With DFT (r2SCAN), we obtain for orthorhombic Ga₂Ca₅ in Ibam, orthorhombic a mean Bader atomic volume of calcium of 18.3 Å3 and a mean Bader atomic volume of gallium of 59.8 Å3. With r2SCAN+rVV10, we obtain for monoclinic AgPSe₃ in P2₁/c, monoclinic a mean Bader atomic volume of silver of 19.4 Å3, a mean Bader atomic volume of phosphorus of 14.8 Å3 and a mean Bader atomic volume of selenium of 27.7 Å3. Calculations on monoclinic SnK₅As₃ in P2₁/c, monoclinic with r2SCAN+rVV10 yield a mean Bader atomic volume of potassium of 23.8 Å3, a mean Bader atomic volume of tin of 25.1 Å3 and a mean Bader atomic volume of arsenic of 47.2 Å3. Calculations on orthorhombic Ag₂SrO₃ in Pmmn, orthorhombic with DFT (r2SCAN) yield a mean Bader atomic volume of silver of 17.9 Å3, a mean Bader atomic volume of strontium of 16.4 Å3 and a mean Bader atomic volume of oxygen of 13.3 Å3. Calculations on TaW in Cmmm with DFT (r2SCAN) yield a mean Bader atomic volume of tantalum of 15.3 Å3 and a mean Bader atomic volume of tungsten of 18.2 Å3. Calculations on monoclinic C₁₂H₈Cl₂N₄Pd in P2₁/c, monoclinic with r2SCAN+rVV10 yield a mean Bader atomic volume of palladium of 17.1 Å3, a mean Bader atomic volume of carbon of 10.2 Å3, a mean Bader atomic volume of nitrogen of 17.6 Å3, a mean Bader atomic volume of hydrogen of 5.6 Å3 and a mean Bader atomic volume of chlorine of 28.9 Å3. Calculations on tetragonal Ga₃Ir₄MgCa₂ in P-4m2, tetragonal with DFT (r2SCAN) yield a mean Bader atomic volume of calcium of 13.4 Å3, a mean Bader atomic volume of magnesium of 5.7 Å3, a mean Bader atomic volume of iridium of 26.9 Å3 and a mean Bader atomic volume of gallium of 14.5 Å3. With DFT (r2SCAN), we obtain for hexagonal Ti₄GeN₃ in P6₃/mmc, hexagonal a mean Bader atomic volume of titanium of 8.5 Å3, a mean Bader atomic volume of germanium of 20.6 Å3 and a mean Bader atomic volume of nitrogen of 11.3 Å3. Calculations on orthorhombic RuY₅Ge₂ in Pnma, orthorhombic with DFT (r2SCAN) yield a mean Bader atomic volume of yttrium of 18.0 Å3, a mean Bader atomic volume of ruthenium of 36.2 Å3 and a mean Bader atomic volume of germanium of 35.8 Å3. Calculations on monoclinic TaTiS₄ in C2/m, monoclinic with r2SCAN+rVV10 yield a mean Bader atomic volume of titanium of 8.8 Å3, a mean Bader atomic volume of tantalum of 11.9 Å3 and a mean Bader atomic volume of sulfur of 23.9 Å3. Calculations on orthorhombic GaTlOS in Pca2₁, orthorhombic with r2SCAN+rVV10 yield a mean Bader atomic volume of thallium of 29.2 Å3, a mean Bader atomic volume of gallium of 10.1 Å3, a mean Bader atomic volume of oxygen of 15.3 Å3 and a mean Bader atomic volume of sulfur of 28.4 Å3. With r2SCAN+rVV10, we obtain for C14H12CuN2O8S2 in P-1 a mean Bader atomic volume of nitrogen of 12.9 Å3, a mean Bader atomic volume of hydrogen of 4.7 Å3, a mean Bader atomic volume of copper of 9.8 Å3, a mean Bader atomic volume of carbon of 10.0 Å3, a mean Bader atomic volume of oxygen of 16.6 Å3 and a mean Bader atomic volume of sulfur of 5.7 Å3. Calculations on TiOCl3 in P21 with r2SCAN+rVV10 yield a mean Bader atomic volume of titanium of 8.1 Å3, a mean Bader atomic volume of oxygen of 13.6 Å3 and a mean Bader atomic volume of chlorine of 31.4 Å3. Calculations on rhombohedral TiHfCN in R3m, rhombohedral with DFT (r2SCAN) yield a mean Bader atomic volume of hafnium of 10.6 Å3, a mean Bader atomic volume of titanium of 8.1 Å3, a mean Bader atomic volume of carbon of 13.0 Å3 and a mean Bader atomic volume of nitrogen of 12.2 Å3. Calculations on hexagonal TcNa₂H₉ in P-62m, hexagonal with DFT (r2SCAN) yield a mean Bader atomic volume of sodium of 9.6 Å3, a mean Bader atomic volume of technetium of 12.6 Å3 and a mean Bader atomic volume of hydrogen of 8.6 Å3. Calculations on monoclinic C₁₂H₈Br₂S in Pc, monoclinic with r2SCAN+rVV10 yield a mean Bader atomic volume of carbon of 10.9 Å3, a mean Bader atomic volume of hydrogen of 6.5 Å3, a mean Bader atomic volume of sulfur of 23.9 Å3 and a mean Bader atomic volume of bromine of 34.8 Å3. Calculations on hexagonal Hf₄N₃S in P6₃/mmc, hexagonal with DFT (r2SCAN) yield a mean Bader atomic volume of hafnium of 11.8 Å3, a mean Bader atomic volume of nitrogen of 12.2 Å3 and a mean Bader atomic volume of sulfur of 19.3 Å3. Calculations on monoclinic Cs₃GdP₂O₈ in P2₁, monoclinic with DFT (r2SCAN) yield a mean Bader atomic volume of cesium of 35.5 Å3, a mean Bader atomic volume of gadolinium of 15.1 Å3, a mean Bader atomic volume of phosphorus of 2.8 Å3 and a mean Bader atomic volume of oxygen of 17.5 Å3. Calculations on Fe3Pt4Ag in P4/mmm with DFT (r2SCAN) yield a mean Bader atomic volume of iron of 9.9 Å3, a mean Bader atomic volume of platinum of 17.8 Å3 and a mean Bader atomic volume of silver of 14.8 Å3. Calculations on orthorhombic InZn₂Ba₂ in Cmmm, orthorhombic with DFT (r2SCAN) yield a mean Bader atomic volume of barium of 30.4 Å3, a mean Bader atomic volume of zinc of 28.5 Å3 and a mean Bader atomic volume of indium of 45.0 Å3. Calculations on C14H8Cl2N2O4 in P-1 with r2SCAN+rVV10 yield a mean Bader atomic volume of carbon of 8.9 Å3, a mean Bader atomic volume of hydrogen of 4.9 Å3, a mean Bader atomic volume of oxygen of 16.5 Å3, a mean Bader atomic volume of nitrogen of 13.9 Å3 and a mean Bader atomic volume of chlorine of 28.8 Å3. Calculations on rhombohedral Y₈Ge₃Se₄S in R-3m, rhombohedral with DFT (r2SCAN) yield a mean Bader atomic volume of yttrium of 16.0 Å3, a mean Bader atomic volume of germanium of 34.0 Å3, a mean Bader atomic volume of selenium of 32.9 Å3 and a mean Bader atomic volume of sulfur of 29.3 Å3. Calculations on tetragonal Sn₂InBr₅ in I4/mcm, tetragonal with r2SCAN+rVV10 yield a mean Bader atomic volume of indium of 29.1 Å3, a mean Bader atomic volume of tin of 22.9 Å3 and a mean Bader atomic volume of bromine of 33.7 Å3. With DFT (r2SCAN), we obtain for triclinic PdNi₇Fe₄ in P-1, triclinic a mean Bader atomic volume of iron of 10.7 Å3, a mean Bader atomic volume of nickel of 11.4 Å3 and a mean Bader atomic volume of palladium of 14.8 Å3. Calculations on RbHoSe2 in R-3m with r2SCAN+rVV10 yield a mean Bader atomic volume of rubidium of 27.9 Å3, a mean Bader atomic volume of holmium of 16.2 Å3 and a mean Bader atomic volume of selenium of 37.3 Å3. Calculations on Cr5Pt3 in Cmmm with DFT (r2SCAN) yield a mean Bader atomic volume of chromium of 11.0 Å3 and a mean Bader atomic volume of platinum of 19.8 Å3. With r2SCAN+rVV10, we obtain for orthorhombic TiFeCs₂S₄ in Fddd, orthorhombic a mean Bader atomic volume of cesium of 38.4 Å3, a mean Bader atomic volume of iron of 12.6 Å3, a mean Bader atomic volume of titanium of 10.1 Å3 and a mean Bader atomic volume of sulfur of 35.0 Å3. With DFT (r2SCAN), we obtain for Y2CBi in R-3m a mean Bader atomic volume of yttrium of 15.8 Å3, a mean Bader atomic volume of carbon of 21.2 Å3 and a mean Bader atomic volume of bismuth of 38.4 Å3. With DFT (r2SCAN), we obtain for orthorhombic Al₂GaY₆ in Immm, orthorhombic a mean Bader atomic volume of yttrium of 23.0 Å3, a mean Bader atomic volume of gallium of 42.8 Å3 and a mean Bader atomic volume of aluminum of 34.0 Å3. Calculations on full-Heusler Co2ZrGa in Fm-3m with DFT (r2SCAN) yield a mean Bader atomic volume of cobalt of 14.3 Å3, a mean Bader atomic volume of zirconium of 12.8 Å3 and a mean Bader atomic volume of gallium of 14.4 Å3. Calculations on Heusler SnCuRh₂ with DFT (r2SCAN) yield a mean Bader atomic volume of rhodium of 16.4 Å3, a mean Bader atomic volume of copper of 11.1 Å3 and a mean Bader atomic volume of tin of 14.4 Å3. Calculations on tetragonal ScRb₂Si₄O₁₀F in I4/m, tetragonal with DFT (r2SCAN) yield a mean Bader atomic volume of rubidium of 25.3 Å3, a mean Bader atomic volume of scandium of 8.3 Å3, a mean Bader atomic volume of silicon of 2.8 Å3, a mean Bader atomic volume of oxygen of 17.8 Å3 and a mean Bader atomic volume of fluorine of 15.3 Å3.